Computed values

| crystal | space group | functional | D(E) averaged from about 0.4 eV below to about 0.4 eV above EF [states/eV per atom] |
|---|---|---|---|
| monoclinic Zr4AsSeS4 | Cm | TM | 0.424 |